Calculated properties

Calculations on aqueous-phase Si–N bond cleavage by H2O in the silicon nitride model cluster SiF3-N(SiH3)2 (in water alone, 1 additional explicit solvent water, associative mechanism) with PBE0-D3(BJ)/SMD//B3LYP-D4 (remark: this method missed its lab check; the change with temperature is unreliable; ωB97M-V's Si-N barriers are far below those from measured etch rates) yield a per-bond log10 TST rate (rate in s⁻¹) in water alone at T = 80 °C of 2.5 and a per-bond log10 TST rate (rate in s⁻¹) in water alone at T = 160 °C of 2.8.